Computed values

Q: What does DFT (PBEsol) give for the band of the Hf-Cl stretch of Cl bonded to Hf (3 modes per cell) at the reacting site before the step O-H* + O-HfCl3* → (O)2HfCl2* + HCl (earlier: HfCl4 binds at O-H and loses Cl as HCl) on (OH + H)/Si(100)-(2×1) with one pair on every dimer and all pairs oriented alike along the row (1.2 nm² surface cell) (remark: not checked against measurements)?
A: The out-of-plane IR intensity per cell is 22 km/mol.

Q: What does rev-vdW-DF2 give for the band of the O-H stretch of weakly hydrogen-bonded OH bonded to Si (one mode per cell) at the reacting site after the step O-H* + Hf(OiPr)4 → O-Hf(OiPr)3* + iPrOH on α-cristobalite SiO2(101) slab bearing 4.9 single silanols (≡Si-OH) per square nanometer of surface (1.6 nm² surface cell) (remark: not checked against measurements; the product may have lower forms)?
A: The out-of-plane IR intensity per cell is 9.4 km/mol.